At the HSE06 level, K2O8IBr (I-4m2) shows a V/N of 18.6 Å³/atom.
According to rev-vdW-DF2, HfPt3Se6Te2 (P3m1) has a V/N of 23.1 Å³/atom.
According to PBEsol, Ni2PtRh2Co3 (Cm) has a V/N of 12.0 Å³/atom.
At the MACE-MPA-0 (machine-learned potential) level, PtCo4W (F-43m) shows a V/N of 12.1 Å³/atom.